First-principles data

1. OH-terminated amorphous SiO2 (4.1 OH nm⁻²), band of the bend of OH bonded to Si (mixed with the Si-O stretch of OH bonded to Si; motion of the slab's own bonds; the lower in wavenumber of 2 such; 2 modes per cell) at the reacting site after the step O-H* + O-Ru(C5H5)* → (O)2Ru* + CpH (earlier: RuCp2 binds at O-H and loses Cp as CpH), 1.5 nm² cell: DFT-PBEsol (remark: such values missed their lab check in r2SCAN+rVV10; one small patch, and a learned potential made the glass; the product may have lower forms) harmonic wavenumber (intensity-weighted mean) 844 cm-1